formula; symmetry; case; theory; E_vac − EF [eV]
TaNbN2; Imm2; (100) surface, 4.3 Å film; GGA-PBEsol; 4.86
ScAgCdAl; F-43m; (110) surface, 9.4 Å film; GGA-PBEsol; 4.22
TiMoP₂(010); Imm2; 6.6 Å film; GGA-PBE; 4.37
HfTi₂C₃(10-10); P-3m1; 8.2 Å film; r²SCAN; 4.10